DFT results

Task: estimate the hybrid DFT (HSE06) result for the Se_O defect in wurtzite ZnO (charge +1, spin 1/2, about C1 symmetry, nucleus: Zn with 3 O at 1.93 to 1.95 Å and 1 Se at 2.39 Å, 2.39 Å from the atom with the most spin) (remark: the isotropic part lacks core polarization).
Answer: isotropic part of the zinc-67 hyperfine coupling -15.2 MHz and axial component (A∥ − A_iso)/2 of the ⁶⁷Zn hyperfine tensor 2.69 MHz